Calculated properties

With r2SCAN+rVV10, we obtain for Al1 Cd2 Ga1 Sb2 Te2 (Pm) a shear modulus of 21 GPa and a Young's modulus of 56 GPa. Calculations on Mg3MnO4 (R-3m) with r2SCAN+U yield a shear modulus of 112 GPa and a Young's modulus of 273 GPa. With r2SCAN, we obtain for Ni1 Sm1 Zn2 (Cmcm) a shear modulus of 33 GPa and a Young's modulus of 89 GPa. Calculations on Al2 Ca3 Ge3 O12 (Ia-3d) with r2SCAN yield a shear modulus of 94 GPa and a Young's modulus of 234 GPa. Calculations on Ca3 Mg1 Te4 (Pm-3m) with r2SCAN+rVV10 yield a shear modulus of 28 GPa and a Young's modulus of 69 GPa. With r2SCAN, we obtain for Hf1 N3 Sc2 (P-3m1) a shear modulus of 181 GPa and a Young's modulus of 431 GPa. Calculations on LiCuFeSnS4 (I-4) with r2SCAN+U yield a shear modulus of 24 GPa and a Young's modulus of 63 GPa. With r2SCAN+rVV10, we obtain for F1 O4 P1 Sn1 (Pnma) a shear modulus of 41 GPa and a Young's modulus of 105 GPa. Calculations on Al1 Sn1 Sr1 (P-6m2) with r2SCAN yield a shear modulus of 29 GPa and a Young's modulus of 71 GPa. Calculations on Cs2 Te2 Zn1 (Ibam) with r2SCAN+rVV10 yield a shear modulus of 5 GPa and a Young's modulus of 13 GPa. Calculations on Zr3Zn (Pm-3m) with r2SCAN+rVV10 yield a shear modulus of 51 GPa and a Young's modulus of 130 GPa. Calculations on As1 B1 C2 (I-42d) with r2SCAN yield a shear modulus of 242 GPa and a Young's modulus of 545 GPa. With r2SCAN, we obtain for Cr9C7N2 (Immm) a shear modulus of 157 GPa and a Young's modulus of 392 GPa. With r2SCAN, we obtain for LiCa2NiN2 (Pmmm) a shear modulus of 47 GPa and a Young's modulus of 119 GPa. With r2SCAN, we obtain for Fe1 Mn4 S5 (P4/nmm) a shear modulus of 40 GPa and a Young's modulus of 100 GPa. With r2SCAN+rVV10, we obtain for MnAl2Sb2Te (P3m1) a shear modulus of 23 GPa and a Young's modulus of 60 GPa.